Simulation summary

| Formula | Symmetry | System | Theory | Remark | Result |
|---|---|---|---|---|---|
| orthorhombic As2 Ga1 N2 Sb3 | Cmm2, No. 35 | - | r²SCAN | - | lowest Γ-point phonon frequency excluding acoustic modes (imaginary reported as negative) -147.2 cm^-1 |
| tetragonal ordered Mg$_{0.25}$Cd$_{0.25}$Zn$_{0.5}$O | P$\bar{4}$2m, No. 111 | - | r²SCAN | - | lowest Γ-point phonon frequency excluding acoustic modes (imaginary reported as negative) 105.2 cm^-1 |
| monoclinic Hg1 P1 S2 Se1 | C2/m, No. 12 | lattice fixed to that of ZnPSeS$_2$ | rVV10 | - | lowest Γ-point phonon frequency excluding acoustic modes (imaginary reported as negative) -27.53 cm^-1 |
| orthorhombic Co1 Ir1 Nb1 Ru1 | Pmmm, No. 47 | external pressure of 1.5 GPa | PET-OMat-S (machine-learned potential) | - | lowest Γ-point phonon frequency excluding acoustic modes (imaginary reported as negative) 135.1 cm^-1 |
| monoclinic As1 Ba1 O6 Sb1 Sr1 | Cm, No. 8 | - | r²SCAN | - | lowest Γ-point phonon frequency excluding acoustic modes (imaginary reported as negative) 83.81 cm^-1; average ε$_∞$ 5.244; polarization-averaged long-wavelength refractive index 2.290 |
| rhombohedral ordered Cd$_{0.4}$Hg$_{0.4}$Zn$_{0.2}$S | R3m, No. 160 | - | Stillinger-Weber (force field) | - | lowest Γ-point phonon frequency excluding acoustic modes (imaginary reported as negative) 39.46 cm^-1 |
| cubic Mg1 O1 Sc3 | Pm$\bar{3}$m, No. 221 | - | HSE06 | - | lowest Γ-point phonon frequency excluding acoustic modes (imaginary reported as negative) 214.8 cm^-1 |
| wurtzite cadmium telluride | - | +1% [0001] uniaxial strain | bond-order (force field) | - | lowest Γ-point phonon frequency excluding acoustic modes (imaginary reported as negative) 46.47 cm^-1 |
| CsAgTe | P4/nmm | - | BEEF-vdW | - | lowest Γ-point phonon frequency excluding acoustic modes (imaginary reported as negative) 26.03 cm^-1 |
| cubic Nb3 W1 | Pm$\bar{3}$n, No. 223 | - | PET-OMat-S (machine-learned potential) | - | lowest Γ-point phonon frequency excluding acoustic modes (imaginary reported as negative) 105.7 cm^-1 |
| orthorhombic ordered K$_2$Si$_{0.5}$Ge$_{0.5}$P$_2$ | I222, No. 23 | +1% [001] uniaxial strain | r²SCAN | - | lowest Γ-point phonon frequency excluding acoustic modes (imaginary reported as negative) 80.85 cm^-1; average ε$_∞$ 5.171; polarization-averaged long-wavelength refractive index 2.274 |
| rhombohedral Mo1 Nb3 S8 | R3m, No. 160 | (0001)-plane biaxial strain: +1.5% | r²SCAN+D3(BJ) | - | lowest Γ-point phonon frequency excluding acoustic modes (imaginary reported as negative) 59.60 cm^-1 |
| monoclinic Ba2 Br1 N2 | C2/c, No. 15 | -2.4% [100] uniaxial strain | r²SCAN | - | lowest Γ-point phonon frequency excluding acoustic modes (imaginary reported as negative) 60.80 cm^-1 |
| Ta3Ti2CN4 | P3m1 | - | SevenNet-l3i5 (machine-learned potential) | - | lowest Γ-point phonon frequency excluding acoustic modes (imaginary reported as negative) 60.82 cm^-1 |
| orthorhombic Ni2 Ti1 | Cmcm, No. 63 | +1% [010] uniaxial strain | MEAM (force field) | doubtful: it relaxed to a cell whose proportions differ from the given one's by over 8% | lowest Γ-point phonon frequency excluding acoustic modes (imaginary reported as negative) 126.4 cm^-1 |
| orthorhombic In1 N7 Sc6 | Immm, No. 71 | - | MACE-MPA-0 (machine-learned potential) | - | lowest Γ-point phonon frequency excluding acoustic modes (imaginary reported as negative) 103.4 cm^-1 |